Calculated properties

Hg2TeBr3 [P21/c], V_Hg^× (4-fold site), 24-atom cell, from the pure elements; LDA (remark: doubtful: it includes the strain energy of another functional's geometry); E_f 1.71 eV
In4GaAl3N8 [Pm], Al_i^×, 32-atom cell, from the pure elements; r2SCAN+rVV10+SOC (remark: doubtful: it includes the strain energy of another functional's geometry); E_f 3.79 eV
RbTlClBr [P4/mmm], V_Rb^×, 32-atom cell, from the pure elements; MS0 (remark: doubtful: it includes the strain energy of another functional's geometry); E_f 4.50 eV
BeHg6Te7 [R3], neutral Be interstitial, 28-atom cell, from the pure elements; HSE06 (remark: doubtful: it includes the strain energy of another functional's geometry); E_f 1.49 eV
Ta2W2MoRu5 [P2/m], neutral Mo-on-Ru antisite (next to 6 Ru, 4 Ta and 4 W), 30-atom cell, from the pure elements; PBEsol; E_f 0.08 eV
Zr3RuZn2 [P-3m1], B_i^×, 36-atom cell, from the pure elements; HSE06 (remark: doubtful: it includes the strain energy of another functional's geometry); E_f 0.15 eV
In8P6AsSb [Pm], In_i^×, 32-atom cell, from the pure elements; r2SCAN+SOC (remark: doubtful: it includes the strain energy of another functional's geometry); E_f 3.23 eV
InAlPSb [Pmm2], Sb_P^× (site 2 of 3), 24-atom cell, from the pure elements; r2SCAN+rVV10 (remark: doubtful: it includes the strain energy of another functional's geometry); E_f 0.70 eV
Hf4BN3 [Pm-3m], V_Hf^× (next to 6 N), 32-atom cell, from the pure elements; HSE06 (remark: doubtful: it includes the strain energy of another functional's geometry); E_f 2.47 eV
tin ditelluride [P-3m1], V_Te^×, 27-atom cell, Te-rich; rVV10 (remark: doubtful: it includes the strain energy of another functional's geometry); E_f 0.22 eV
WTiMo2S8 [Imm2], W_Mo^×, 24-atom cell, from the pure elements; SOGGA11 (remark: doubtful: it includes the strain energy of another functional's geometry); E_f 0.15 eV
PdCu4Sb [F-43m], Pd_Sb^×, 24-atom cell, from the pure elements; PBEsol; E_f 0.16 eV
BaLaNO [R3m], Li_i^×, 28-atom cell, from the pure elements; LDA (remark: doubtful: it includes the strain energy of another functional's geometry); E_f 0.49 eV
V6IrAu [Pm-3], Vac_Au^×, 32-atom cell, from the pure elements; OFR2 (remark: doubtful: it includes the strain energy of another functional's geometry); E_f 3.65 eV
Sc5Ge3 [Fmmm], V_Sc^× (11-fold site), 32-atom cell, Ge-rich; SevenNet-l3i5 (machine-learned potential); E_f 0.60 eV
In2TeS [Pmn21], S_In^× (next to 1 In, 1 S and 2 Te), 32-atom cell, from the pure elements; r²SCAN (remark: doubtful: it includes the strain energy of another functional's geometry); E_f 2.19 eV